Computed values

When thortveitite (scandium pyrosilicate) is calculated with PBEsol0, the computed electronic band gap is 7.06 eV.